{"formula": "MgIn2S4 (magnesium thioindate)", "sg": "P-1", "xc": "r2SCAN+rVV10", "bulk modulus B0 [GPa]": 41}
{"formula": "LaBr2Cl", "sg": "P21/m", "xc": "r2SCAN+rVV10", "bulk modulus B0 [GPa]": 35}
{"formula": "RhSbTe", "sg": "P213", "xc": "r2SCAN meta-GGA", "bulk modulus B0 [GPa]": 113}
{"formula": "Sc6Ru5Ag", "sg": "Immm", "xc": "r2SCAN meta-GGA", "bulk modulus B0 [GPa]": 140}
{"formula": "CuAuAl2Te4", "sg": "I-4", "xc": "r2SCAN+rVV10", "bulk modulus B0 [GPa]": 59}
{"formula": "CaTiS3 (calcium titanium sulfide)", "sg": "Pnma", "xc": "r2SCAN meta-GGA", "bulk modulus B0 [GPa]": 82}
{"formula": "La5ZnSi3", "sg": "P-62m", "xc": "r2SCAN meta-GGA", "bulk modulus B0 [GPa]": 55}
{"formula": "LaHf2F11", "sg": "Ibam", "xc": "r2SCAN meta-GGA", "bulk modulus B0 [GPa]": 87}
{"formula": "C7H8MnN4O3", "sg": "P-1", "xc": "r2SCAN+rVV10", "bulk modulus B0 [GPa]": 30}
{"formula": "PrRh2Si2", "sg": "I4/mmm", "xc": "r2SCAN meta-GGA", "bulk modulus B0 [GPa]": 145}
{"formula": "La5Au4In", "sg": "P4/mmm", "xc": "r2SCAN meta-GGA", "bulk modulus B0 [GPa]": 67}
{"formula": "Zr3FeCo8", "sg": "R3m", "xc": "r2SCAN meta-GGA", "bulk modulus B0 [GPa]": 173}
{"formula": "CuZrTiS4", "sg": "Imma", "xc": "r2SCAN meta-GGA", "bulk modulus B0 [GPa]": 91}
{"formula": "Ca2NiPtO6", "sg": "P21/c", "xc": "r2SCAN+U", "bulk modulus B0 [GPa]": 142}
{"formula": "SnVS2", "sg": "R-3m", "xc": "r2SCAN meta-GGA", "bulk modulus B0 [GPa]": 62}
{"formula": "NaLiB4O7", "sg": "Fdd2", "xc": "r2SCAN meta-GGA", "bulk modulus B0 [GPa]": 67}
{"formula": "Mg2RhPd", "sg": "P4/mmm", "xc": "r2SCAN meta-GGA", "bulk modulus B0 [GPa]": 116}
{"formula": "CaYPd4Sn2", "sg": "P-6m2", "xc": "r2SCAN meta-GGA", "bulk modulus B0 [GPa]": 90}
{"formula": "Hf2VTe4", "sg": "C2/m", "xc": "r2SCAN+rVV10", "bulk modulus B0 [GPa]": 61}
{"formula": "HfZrCu2Ge4", "sg": "P4mm", "xc": "r2SCAN meta-GGA", "bulk modulus B0 [GPa]": 129}
{"formula": "Hf2Pt9Al", "sg": "P4/mmm", "xc": "r2SCAN meta-GGA", "bulk modulus B0 [GPa]": 248}
{"formula": "ZrIrPdCu", "sg": "Pmmm", "xc": "r2SCAN meta-GGA", "bulk modulus B0 [GPa]": 200}
{"formula": "La2Pd2Ga3", "sg": "C2/m", "xc": "r2SCAN meta-GGA", "bulk modulus B0 [GPa]": 83}
{"formula": "BaAu2SnSi", "sg": "P4/nmm", "xc": "r2SCAN meta-GGA", "bulk modulus B0 [GPa]": 76}